First-principles data

When AgSeSTaO7 (Ama2) is calculated with rev-vdW-DF2, the energy relative to the composition-weighted average of AgSe2TaO7 and AgS2TaO7 in their Cmcm forms is 3.194 meV atom⁻¹.